DFT results

Q: What does PET-MAD-S 1.6 (machine-learned potential) give for V_Ge (q = 0) (site 2 of 6) in ordered Ge0.75Si0.25 in #156 (Ge-rich case, periodic cell with 32 atoms)?
A: The E_f is 2.59 eV.

Q: What does DFT (PBEsol) give for a nanosheet of GeBiSbSe4?
A: The a is 3.990 Å, the average nearest-neighbor distance is 2.779 Å, the geometric thickness (center to center of the outermost atoms) is 10.39 Å and the mean separation ⟨d⟩ between germanium and its 3 closest neighbors is 2.620 Å.